Simulation summary

At the HSE06 hybrid DFT level, the Hg2ZnTe3 (100) surface in I-4m2 (slab thickness = 4.5 Å) shows an electron affinity of 3.38 eV.

According to r2SCAN meta-GGA, ordered PbS0.75Se0.25 in P2_1/m has a theoretical band gap of 0.67 eV.

At the PET-OMAD-S (machine-learned potential) level, the neutral As vacancy (site 5 of 5) in Ga3Al3PAs5 in Pm (24-site supercell, all Δμ = 0 relative to the elemental phases) shows a formation energy of 3.09 eV.

According to HSEsol, the BaZnAlSi2 (100) surface in I-4m2 (slab thickness = 4.4 Å) has a work function of 3.35 eV.